Crystal & Space group & Case & Functional & Result \\
\hline
ordered Rb0.5Li0.5Br & P4/nmm & - & WC & formation energy -1.75 eV per atom \\
Ba2AuCu & P4/mmm & - & r2SCAN+D3(BJ) & mean density of states in a window of roughly ±0.2 eV centred on E_F 0.853 states/eV per atom \\
ordered Sc0.5Al0.5N & R3m & -2% biaxial strain in the (11-20) plane & CHGNet 0.3.0 (machine-learned potential) & strain energy per atom 6.886 meV/atom; mean in-plane stress σ_∥ (positive = tensile) -4.274 GPa \\
TaNiSi & P-6m2 & - & RPA@r2SCAN & formation energy -0.48 eV per atom \\